an isolated pair of neutral Kr and Tc atoms (lowest electronic state found) was studied in scalar-relativistic r2SCAN, where its highest occupied orbital energy (1.3 Å apart) equals -4.98 eV, its highest occupied orbital energy (1.4 Å apart) equals -4.77 eV, its highest occupied orbital energy (1.5 Å apart) equals -4.23 eV, its highest occupied orbital energy (1.6 Å apart) equals -3.84 eV, its highest occupied orbital energy (1.8 Å apart) equals -3.33 eV and its highest occupied orbital energy (2 Å apart) equals -3.02 eV.